{"formula": "(0001) Cd3 Gd1 surface", "sg": "P6_3/mmc", "case": "7.4 Å slab", "xc": "DFT-PBEsol", "WF [eV]": 3.70}
{"formula": "(0 0 1) Ag1 Cu1 surface", "sg": "Cmmm", "case": "12.4 Å slab", "xc": "TASK", "DOS near EF (about ±0.2 eV) [states/eV per atom]": 0.279}
{"formula": "InHBr", "sg": "C2/m", "case": "(001) surface, 17.9 Å film", "xc": "DFT-PBEsol", "E_vac − E_CBM [eV]": 3.02}
{"formula": "(1 0 0) La1 Mn1 P2 Ru1 surface", "sg": "I-4m2", "case": "4.0 Å slab", "xc": "DFT-PBEsol", "surface energy γ [J/m^2]": 1.89}
{"formula": "C1 S1 V2", "sg": "R-3m", "case": "Se-on-S substitution (Se_S), 1-in-7 replacement", "xc": "DFT-r2SCAN", "a-axis length [Å]": 3.118, "unit cell dimension c [Å]": 16.48, "average of the 6 shortest interatomic distances from the doping site [Å]": 2.561, "ΔV/V (per-atom volumes) [%]": 1.217}
{"formula": "(1 0 0) Fe1 Pd6 Zn5 surface", "sg": "C2/m", "case": "19.6 Å slab", "xc": "r2SCAN+rVV10", "total magnetic moment per atom [μ_B/atom]": 0.30}
{"formula": "Co2 Nb1", "sg": "Fd-3m", "case": "Na-on-Nb substitution (Na_Nb), 1-in-8 replacement", "xc": "MS-B86bl", "remark": "doubtful: it includes the strain energy of another functional's geometry", "ΔE_sub [eV]": 2.65}
{"formula": "Ag1 Al1 Si1 Te4", "sg": "I-4", "case": "neutral Al-site vacancy (V_Al), supercell size: 35 atoms, reference: pure elements", "xc": "DFT-PBEsol", "formation energy E_f [eV]": 2.49}
{"formula": "Cr2 W1", "sg": "Fd-3m", "case": "neutral Cr-site vacancy (V_Cr), 24-atom supercell, Cr-rich conditions", "xc": "DFT-r2SCAN", "formation energy E_f [eV]": 1.62}
{"formula": "In2Ga3P5", "sg": "I-4m2", "case": "neutral P vacancy (next to 4 Ga), 30-atom cell", "xc": "DFT-r2SCAN", "average outward breathing displacement of the defect's nearest neighbours [Å]": -0.122, "largest displacement magnitude among host-lattice atoms [Å]": 0.165}
{"formula": "(11-20) C1 N1 P2 Ti4 surface", "sg": "P-3m1", "case": "7.8 Å slab", "xc": "vdW-DF3-opt2", "WF [eV]": 4.37}
{"formula": "Sn2GeSi", "sg": "Ama2", "case": "(100) surface, 8.5 Å film, hydrogen-capped", "xc": "SG4", "E_vac − E_CBM [eV]": 3.55}
{"formula": "Ca1 Cu7 O12", "sg": "Im-3", "xc": "PBEsol+DMFT", "largest lasting magnetic moment of any d shell in the paramagnetic regime [μ_B]": 0.131, "largest unscreened (instantaneous) d-shell local moment [μ_B]": 0.986}
{"formula": "titanium disulfide", "sg": "I4_1/amd", "case": "Ag-on-Ti substitution (Ag_Ti), 1-in-8 replacement", "xc": "vdW-DF-cx", "calculated energy gap between occupied and unoccupied states [eV]": 0.000}
{"formula": "S3 Se1 Te3 Zn7", "sg": "Cm", "xc": "DFT-HSE06", "calculated bandgap energy [eV]": 1.75}
{"formula": "Zr4N3", "sg": "I4/mmm", "case": "(100) surface, 4.5 Å film", "xc": "DFT (LDA)", "DOS near EF (about ±0.2 eV) [states/eV per atom]": 0.394}